Calculated properties

With HSE, we obtain for tetragonal Tl2SbBi [I-42d] a density of states within about 0.2 eV of the Fermi level of 0.097 states/eV per atom. Calculations on monoclinic Sn3Ga7 [C2/m] with HSE (remark: doubtful) yield a density of states within about 0.2 eV of the Fermi level of 0.340 states/eV per atom. Calculations on WB [I41/amd] (on the lattice of VB) with GGA-PBEsol yield a density of states within about 0.2 eV of the Fermi level of 0.241 states/eV per atom. With mTASK, we obtain for delafossite CoPdO2 [R-3m] ([1-100] axis strained uniaxially by -0.75%) a density of states within about 0.2 eV of the Fermi level of 0.113 states/eV per atom. With OFR2, we obtain for Ba2ErPO6 [Fm-3m] a density of states within about 0.2 eV of the Fermi level of 0.734 states/eV per atom, a spin polarisation near the Fermi level of -100 % and a largest spin moment on one atom of 2.809 μB. With r²SCAN, we obtain for orthorhombic WTa2Ge2Si4 [C222] a density of states within about 0.2 eV of the Fermi level of 0.203 states/eV per atom. Calculations on Zr3AlC2N2 [P3m1] with GGA-PBEsol yield a density of states within about 0.2 eV of the Fermi level of 0.241 states/eV per atom, a shear modulus (Hill average) of 60.01 GPa, a Young's modulus (Hill average) of 162.8 GPa, an elastic constant C11 of 230.2 GPa, an elastic constant C12 of 196.7 GPa and an elastic constant C13 of 106.3 GPa. With r²SCAN, we obtain for VRh2Ni [P4/mmm] (on the lattice of TiRh2Ni) (remark: doubtful) a density of states within about 0.2 eV of the Fermi level of 0.580 states/eV per atom, a mean Fermi velocity of 3.573 10⁵ m/s, a spin polarisation near the Fermi level of -50.63 % and a largest spin moment on one atom of 0.700 μB. With HISS+SOC, we obtain for HfNb2C2 [Immm] a density of states within about 0.2 eV of the Fermi level of 0.222 states/eV per atom. Calculations on Hf2Si3C4Ge [R3m] (at 6 GPa) with DFT-LDA yield a density of states within about 0.2 eV of the Fermi level of 0.297 states/eV per atom. With r2SCAN+rVV10+SOC, we obtain for tetragonal Al2IrRhBa [I-4m2] (constrained to the BaRhIrSn2 lattice) a density of states within about 0.2 eV of the Fermi level of 0.313 states/eV per atom. With WC, we obtain for cubic ZnCu2Zr [Fm-3m] a density of states within about 0.2 eV of the Fermi level of 0.316 states/eV per atom, a mean Fermi velocity of 5.646 10⁵ m/s, an elastic constant C11 of 197.9 GPa and an elastic constant C12 of 129.4 GPa. Calculations on tetragonal ZrHf3C2N2 [P4/mmm] with HSE yield a density of states within about 0.2 eV of the Fermi level of 0.196 states/eV per atom. With GGA-PBEsol, we obtain for orthorhombic AgPdZr4 [Cmmm] (constrained to the Zr4PdCu lattice) a density of states within about 0.2 eV of the Fermi level of 0.571 states/eV per atom, a Drude plasma energy (mean over directions) of 3.930 eV and a resistivity times mean free path, ρλ (mean over directions) of 17.48 10⁻¹⁶ Ω m². With HSE12s+SOC, we obtain for InSc2Zr [P4/mmm] a density of states within about 0.2 eV of the Fermi level of 0.729 states/eV per atom and a mean Fermi velocity of 3.759 10⁵ m/s. With HSE, we obtain for orthorhombic MoTa3GeP3 [Amm2] a density of states within about 0.2 eV of the Fermi level of 0.191 states/eV per atom. Calculations on tetragonal SnZn2Ti3 [P4/mmm] with r2SCAN+SOC yield a density of states within about 0.2 eV of the Fermi level of 0.847 states/eV per atom. Calculations on tetragonal Cu2AgSbTe4 [I-42m] with r2SCAN+D3(BJ) yield a density of states within about 0.2 eV of the Fermi level of 0.152 states/eV per atom. With HSE, we obtain for TiTaGe [I4/mmm] a density of states within about 0.2 eV of the Fermi level of 0.393 states/eV per atom. Calculations on rhombohedral InSi2 [R-3m] (constrained to the InGa2 lattice) with HSE yield a density of states within about 0.2 eV of the Fermi level of 0.372 states/eV per atom and a mean Fermi velocity of 8.782 10⁵ m/s. Calculations on orthorhombic PdPtRhHf [Pmmm] with LDA (VWN) yield a density of states within about 0.2 eV of the Fermi level of 0.754 states/eV per atom and a mean Fermi velocity of 3.330 10⁵ m/s. Calculations on tetragonal Au3Y2Ca [P4/mmm] with r²SCAN yield a density of states within about 0.2 eV of the Fermi level of 0.640 states/eV per atom, a Drude plasma energy (mean over directions) of 5.262 eV, a Drude plasma energy (in the basal plane) of 5.578 eV, a Drude plasma energy (along c) of 4.563 eV, a resistivity times mean free path, ρλ (mean over directions) of 12.41 10⁻¹⁶ Ω m² and a resistivity times mean free path, ρλ (in the basal plane) of 11.17 10⁻¹⁶ Ω m². Calculations on Y2HfAs3 [P-3m1] (on the lattice of Y2HfP3) with HSE yield a density of states within about 0.2 eV of the Fermi level of 0.217 states/eV per atom. With r²SCAN, we obtain for YFe2GeSi [I4mm] (+0.75% biaxial strain in the (001) plane) (remark: doubtful: it relaxed to a cell whose proportions differ from the given one's by over 8%) a density of states within about 0.2 eV of the Fermi level of 0.300 states/eV per atom, a spin polarisation near the Fermi level of 3.03 %, a largest spin moment on one atom of 2.719 μB, an energy relative to the unstrained cell of 1.316 meV/atom and a mean in-plane stress, positive in tension of 1.704 GPa. Calculations on tetragonal Hg2SrSi2 [I4/mmm] with PBEsol+D3(BJ) yield a density of states within about 0.2 eV of the Fermi level of 0.358 states/eV per atom. With r2SCAN+D3(BJ)-ATM, we obtain for Ca2MgPd2 [Immm] (+0.8% biaxial strain in the (001) plane) a density of states within about 0.2 eV of the Fermi level of 0.400 states/eV per atom, an energy relative to the unstrained cell of 1.081 meV/atom and a mean in-plane stress, positive in tension of 0.945 GPa. With mBEEF, we obtain for trigonal VTi2C3 [P-3m1] a density of states within about 0.2 eV of the Fermi level of 0.325 states/eV per atom. With DFT-LDA, we obtain for tetragonal WTaGe [P4/nmm] a density of states within about 0.2 eV of the Fermi level of 0.663 states/eV per atom. With GGA-PBEsol, we obtain for Ca2Ir3Si [R-3m] a density of states within about 0.2 eV of the Fermi level of 0.636 states/eV per atom, a shear modulus (Hill average) of 65.55 GPa, a Young's modulus (Hill average) of 173.3 GPa, an elastic constant C11 of 283.1 GPa, an elastic constant C12 of 119.9 GPa and an elastic constant C13 of 101.7 GPa. With r²SCAN, we obtain for MoP [P63/mmc] a density of states within about 0.2 eV of the Fermi level of 0.416 states/eV per atom, a mean Fermi velocity of 6.019 10⁵ m/s, a shear modulus (Hill average) of 157.9 GPa, a Young's modulus (Hill average) of 384.3 GPa, an energy relative to the WC type structure of 63.01 meV/atom and a Poisson's ratio (Hill average) of 0.217. With HSE, we obtain for tetragonal Cu2BaP4 [I4/mmm] a density of states within about 0.2 eV of the Fermi level of 0.270 states/eV per atom, a shear modulus (Hill average) of 34.51 GPa, a Young's modulus (Hill average) of 90.41 GPa, a Poisson's ratio (Hill average) of 0.310, a longitudinal speed of sound in a polycrystal of 5.102 km/s and a transverse speed of sound in a polycrystal of 2.678 km/s. Calculations on rhombohedral Au2InSb [R-3m] with r2SCAN+SOC yield a density of states within about 0.2 eV of the Fermi level of 0.433 states/eV per atom and a mean Fermi velocity of 10.78 10⁵ m/s.